Within ωB97M-V/SMD//B3LYP-D4, the first intermediate in the aqueous cleavage of the Ge-O bond of Ge(OH)-OGeOH (a cluster model of GeO) by acid hydrolysis with H3O⁺ (3 further explicit waters, etchant at 1 mol/L, associative path; at this point: adduct) is found to have a Ge-O Wiberg bond order (bond to the leaving group) of 0.75, an intrinsic atomic orbital charge on the central Ge of 0.87 e and an intrinsic atomic orbital charge on the leaving O of -0.91 e. the first transition state in the aqueous cleavage of the Ge-O bond of Ge(OH)3-OSiH3 (a cluster model of SiGe's oxide) by HF (4 further explicit waters, etchant at 1 mol/L, associative path; at this point: Ge-F forms) was studied in ωB97M-V/SMD//B3LYP-D4, where its Ge-O Wiberg bond order (bond to the leaving group) equals 0.73, its intrinsic atomic orbital charge on the central Ge equals 1.78 e, its intrinsic atomic orbital charge on the leaving O equals -0.98 e and its Ge-F Wiberg bond order (forming bond) equals 0.10. GeF3-OSi(OH)3 in an aqueous medium (starting species, no attack yet on the dash-marked bond) was studied in ωB97M-V/SMD//B3LYP-D4, where its Ge-O Wiberg bond order (bond to the leaving group) equals 0.82, its intrinsic atomic orbital charge on the central Ge equals 2.02 e, its intrinsic atomic orbital charge on the leaving O equals -0.96 e, its HOMO energy equals -11.735 eV and its LUMO energy (may be a diffuse state) equals 0.111 eV. the third intermediate of the F⁻ wet etch step cutting the Ge-O bond of the GeO2 cluster Ge(OGeH3)2(OH)-OGeH3 (3 further explicit waters, etchant at 1 mol/L, associative path; at this point: adduct) was studied in ωB97M-V/SMD//B3LYP-D4, where its Ge-O Wiberg bond order (bond to the leaving group) equals 0.24, its intrinsic atomic orbital charge on the central Ge equals 1.69 e, its intrinsic atomic orbital charge on the leaving O equals -0.80 e and its Ge-F Wiberg bond order (new bond) equals 0.49. the fourth intermediate in the aqueous cleavage of the Ge-O bond of GeF3-OSi(OH)3 (a cluster model of a silicate of Ge) by HCl (3 further explicit waters, etchant at 1 mol/L, its parts already together, associative path; at this point: adduct) was studied in ωB97M-V/SMD//B3LYP-D4, where its Ge-O Wiberg bond order (bond to the leaving group) equals 0.24, its intrinsic atomic orbital charge on the central Ge equals 1.68 e, its intrinsic atomic orbital charge on the leaving O equals -0.83 e and its Ge-Cl Wiberg bond order (new bond) equals 0.76. Within ωB97M-V/SMD//B3LYP-D4, the fourth transition state in the aqueous cleavage of the Ge-O bond of GeF3-OSi(OH)3 (a cluster model of a silicate of Ge) by HF (3 further explicit waters, etchant at 1 mol/L, associative path; at this point: Ge-O breaks and H transfer) is found to have a Ge-O Wiberg bond order (bond to the leaving group) of 0.03, an intrinsic atomic orbital charge on the central Ge of 1.91 e and an intrinsic atomic orbital charge on the leaving O of -0.92 e. the second transition state in the aqueous cleavage of the Ge-O bond of Ge(GeH3)2(OH)-OGeH3 (a cluster model of germanium's native oxide) by H3PO4 (3 further explicit waters, etchant at 1 mol/L, associative path; at this point: H transfer) was studied in ωB97M-V/SMD//B3LYP-D4, where its Ge-O Wiberg bond order (bond to the leaving group) equals 0.63, its intrinsic atomic orbital charge on the central Ge equals 0.86 e and its intrinsic atomic orbital charge on the leaving O equals -0.80 e.